Crystal & Symmetry & Case & Functional & Remark & Result \\
\hline
SrTaNO$_{2}$ (010) surface & Pmc2$_{1}$, orthorhombic & slab thickness = 5.7 Å & r2SCAN meta-GGA & - & electron affinity 0.7 eV \\
In$_{3}$P$_{2}$Sb & P2, monoclinic & neutral P vacancy (site 2 of 3), 24-atom simulation cell & r2SCAN meta-GGA & - & mean radial displacement of the defect's first coordination shell (positive outward) -0.229 Å; maximum atomic displacement in the host lattice 0.518 Å \\
NbWMo$_{2}$ (010) surface & Cmm2, orthorhombic & slab thickness = 6.8 Å & r2SCAN+rVV10 & - & N(E) within ~0.2 eV of E$_{F}$ 0.904 states/eV per atom \\
galena (PbS) & Fm-3m & P substituting for S, 1 in 16 & DFT (PBE) & - & substitutional energy 1.6 eV \\
SnGeSiN$_{4}$ (010) surface & P2$_{1}$/m, monoclinic & slab thickness = 6.3 Å & DFT (PBE) & - & electron affinity 5.3 eV \\
PbCdSSe (11-20) surface & R3m, rhombohedral & slab thickness = 6.2 Å & HSE06@PBE & - & computed electronic band gap 2.7 eV \\
orthorhombic RuMoSr2Ba2O8 & #38 & - & MACE-MPA-0 (machine-learned potential) & - & Voigt–Reuss–Hill shear modulus 41.00 GPa; Young's modulus E in the Hill approximation 108.1 GPa; highest Γ-point phonon frequency of the simulation cell 532.4 1/cm; energy relative to the composition-weighted average of BaSrRuO$_{4}$ and BaSrMoO$_{4}$ in their I4mm forms -8.811 meV per atom \\
Ga$_{4}$In$_{4}$As$_{3}$PSb$_{4}$ & P3m1, trigonal & - & PET-OMat-S+D3(BJ) (machine-learned potential) & - & C44 20.57 GPa; highest Γ-point phonon frequency of the simulation cell 325.4 1/cm; energy relative to the composition-weighted average of GaInAsSb and GaInPSb in their P3m1 forms 0.117 meV per atom; isotropic Poisson ratio (VRH) 0.285; hardness (Vickers, empirical estimate) 3.931 GPa; polycrystalline longitudinal sound velocity 3.996 km/s \\
ordered Sn$_{0.25}$Si$_{0.25}$Ge$_{0.5}$ & R3m, rhombohedral & neutral O interstitial, 32-atom simulation cell & DFT (PBEsol) & - & maximum atomic displacement in the host lattice 0.430 Å \\
In$_{4}$Ga$_{2}$Se$_{3}$S$_{3}$ & - & two-dimensional structure & RPBE & doubtful & ionization energy 5.9 eV \\
Rh & - & - & DFT (PBEsol) & - & density of states at the Fermi energy 1.255 states/eV per atom; avg. Fermi velocity v$_{F}$ 6.275 10⁵ m/s \\
ordered GaSe$_{0.5}$S$_{0.5}$ & - & two-dimensional structure & DFT (PBEsol) & doubtful & electron affinity 3.7 eV \\
Ga4PAs3 & R3m & Zn substituting for Ga (site 1 of 4), 25% Zn & DFT (PBEsol) & - & unit cell dimension a 3.928 Å; cell parameter along the c axis 39.12 Å; avg. dopant–NN distance (4 neighbors) 2.430 Å; relative change in mean atomic volume -1.017 % \\
CdPO$_{3}$ & - & two-dimensional structure & DFT-LDA & - & ionization energy 7.8 eV \\
L12 VIr$_{3}$ (111) surface & - & slab thickness = 11.0 Å & DFT (PBE) & doubtful: it includes the strain energy of another functional's geometry & surface energy σ 2.8 J m-2 \\
In$_{6}$Te$_{2}$Se$_{3}$S & Cm, monoclinic & - & MACE-MPA-0+D3(BJ) (machine-learned potential) & - & formation energy -0.4 eV atom⁻¹ \\